DFT results

molybdenum silicide MoSi2, step edge parallel to [3-31] between (110) terraces, C11b structure, unreconstructed, one layer high, from the vicinal (5 4 -3) surface with terraces 10.2 Å wide, for the Mo atom with 9 neighbours within 3.13 Å
functional: DFT (PBEsol)
displacement Δz from the ideal bulk site along the outward normal of the vicinal surface: -0.02 Å
average bond length change relative to bulk: -0.5 %
εd − EF (occupied states only): -2.56 eV

bare Ge(100) in the p(2×2) buckled-dimer reconstruction, Si atom (in Cl2HSi; bonded to H and 2 Cl, and to Ge of the surface) of reacted SiHCl3 (split into Cl2HSi (on Ge) and Cl (on Ge)), coverage 0.78 per nm²
functional: r²SCAN ΔSCF on r²SCAN+rVV10 geometries
remark: not checked against measurements; other products may be lower
Si 2p3/2 core-level shift relative to Si bonded to H and 3 Cl in gas-phase SiHCl3: -3.06 eV
initial-state part of the Si 2p3/2 shift (relative to Si bonded to H and 3 Cl in gaseous SiHCl3): -0.76 eV
final-state (screening) part of the Si 2p3/2 shift (relative to Si bonded to H and 3 Cl in gaseous SiHCl3): -2.30 eV